Simulation summary

With PBEsol, we obtain for rock-salt NZr a near-Fermi-level density of states (DOS, window half-width ≈ 0.4 eV) of 0.327 states/eV per atom.
With PW91, we obtain for the titanium niobium hydride TiNbH₄ [#166] a near-Fermi-level density of states (DOS, window half-width ≈ 0.4 eV) of 0.391 states/eV per atom.
With PBE, we obtain for a neutral tantalum antisite on the molybdenum site (Ta_Mo) (site 1 of 2) in tantalum molybdenum nitride TaMoN₂ [#164] (32-atom cell) a near-Fermi-level density of states (DOS, window half-width ≈ 0.4 eV) of 0.409 states/eV per atom.
With LAK, we obtain for ordered LaPd₂As₁.₅P₀.₅ [#38] a near-Fermi-level density of states (DOS, window half-width ≈ 0.4 eV) of 0.298 states/eV per atom.
With LAK, we obtain for sodium at the calcium position (Na_Ca) in calcium copper oxide CaCuO₂ [#123] (1 in 8) a near-Fermi-level density of states (DOS, window half-width ≈ 0.4 eV) of 0.189 states/eV per atom.
With PBE+D3(BJ), we obtain for NbMoS2Se2 [P3m1] (under -0.8% of biaxial strain in the (0001) plane) a near-Fermi-level density of states (DOS, window half-width ≈ 0.4 eV) of 0.391 states/eV per atom.
With PBEsol, we obtain for the Fe-Co-Ni compound Fe₃Co₂Ni₃ [#6] a near-Fermi-level density of states (DOS, window half-width ≈ 0.4 eV) of 1.048 states/eV per atom, a DOS spin polarization near E_F of -36.27 %, a maximum local spin moment of 2.462 Bohr magnetons and a formation energy referenced to the Amm2 phases of Fe₃Co₅ and Fe₃Ni₅ of -18.86 meV atom⁻¹.
With PBE, we obtain for the strontium hafnium ruthenium oxide Sr₂HfRuO₆ [#87] a near-Fermi-level density of states (DOS, window half-width ≈ 0.4 eV) of 0.282 states/eV per atom, a DOS spin polarization near E_F of -71.87 % and a maximum local spin moment of 1.242 Bohr magnetons.
With r²SCAN, we obtain for niobium at the tantalum position (Nb_Ta) in tantalum vanadium tungsten nitride TaVWN₃ [#174] (25% Nb) a near-Fermi-level density of states (DOS, window half-width ≈ 0.4 eV) of 0.526 states/eV per atom.
Calculations on ordered La₆Al₀.₅Ga₀.₅As [#139] with LDA yield a near-Fermi-level density of states (DOS, window half-width ≈ 0.4 eV) of 1.083 states/eV per atom.
Calculations on calcium at the yttrium position (Ca_Y) (20-fold site) in yttrium cobalt boride YCo₄B [#191] (1 in 6) with PBEsol yield a near-Fermi-level density of states (DOS, window half-width ≈ 0.4 eV) of 1.135 states/eV per atom, a DOS spin polarization near E_F of -52.92 %, a net magnetic moment of the simulation cell (spin only) of 21.1 Bohr magnetons and a maximum local spin moment of 1.605 Bohr magnetons.
With PBEsol, we obtain for the strontium zirconium ruthenium oxide Sr₂ZrRuO₆ [#87] a near-Fermi-level density of states (DOS, window half-width ≈ 0.4 eV) of 0.295 states/eV per atom, a DOS spin polarization near E_F of -59.88 % and a maximum local spin moment of 1.387 Bohr magnetons.
Calculations on Sn2S3Te [P3m1] with rev-vdW-DF2 yield a near-Fermi-level density of states (DOS, window half-width ≈ 0.4 eV) of 0.294 states/eV per atom.
Calculations on a neutral bromine vacancy defect (Vac_Br) (site 2 of 3) in Br₃OSb [#12] (30-atom cell) with LDA yield a near-Fermi-level density of states (DOS, window half-width ≈ 0.4 eV) of 0.528 states/eV per atom.
With LDA, we obtain for copper at the iron position (Cu_Fe) in iron nickel silicide FeNiSi₄ [#166] (1 in 4) a near-Fermi-level density of states (DOS, window half-width ≈ 0.4 eV) of 0.308 states/eV per atom.
Calculations on substitutional zinc (Zn_Cu) in hcp Cu (under -1.2% of biaxial strain in the (0001) plane, 4.17% Zn) with optB88-vdW yield a near-Fermi-level density of states (DOS, window half-width ≈ 0.4 eV) of 0.331 states/eV per atom.
Calculations on tantalum at the niobium position (Ta_Nb) (next to 2 C and 4 N) in CN₄Nb₂Ti₃ [#8] (16.7% Ta) with r2SCAN+SOC yield a near-Fermi-level density of states (DOS, window half-width ≈ 0.4 eV) of 0.387 states/eV per atom.
With PBE, we obtain for a neutral arsenic vacancy defect (Vac_As) in ordered Ta₀.₅Nb₀.₅As₀.₅P₀.₅ [#44] (36-atom cell) a near-Fermi-level density of states (DOS, window half-width ≈ 0.4 eV) of 0.331 states/eV per atom.
With PBEsol, we obtain for substitutional gallium (Ga_Pt) in hcp Pt (1 in 36) (remark: doubtful) a near-Fermi-level density of states (DOS, window half-width ≈ 0.4 eV) of 1.426 states/eV per atom.
Calculations on CHfN₃Zr₃ [#160] with PBE yield a near-Fermi-level density of states (DOS, window half-width ≈ 0.4 eV) of 0.299 states/eV per atom.
With PBEsol, we obtain for phosphorus at the arsenic position (P_As) (site 1 of 2) in palladium arsenide Pd₂As [#157] (1 in 9) a near-Fermi-level density of states (DOS, window half-width ≈ 0.4 eV) of 0.509 states/eV per atom.
With PBE+D3(BJ), we obtain for the zirconium vanadium sulfide ZrVS₄ [#10] a near-Fermi-level density of states (DOS, window half-width ≈ 0.4 eV) of 0.501 states/eV per atom, a DOS spin polarization near E_F of 66.56 % and a maximum local spin moment of 0.989 Bohr magnetons.
Calculations on the bismuth selenide Bi₂Se [#164] with LDA (remark: doubtful) yield a near-Fermi-level density of states (DOS, window half-width ≈ 0.4 eV) of 0.453 states/eV per atom.
With PBEsol, we obtain for a neutral Ti-on-Nb antisite in TiNbC2 [P4/mmm] (32-atom cell) a near-Fermi-level density of states (DOS, window half-width ≈ 0.4 eV) of 0.297 states/eV per atom.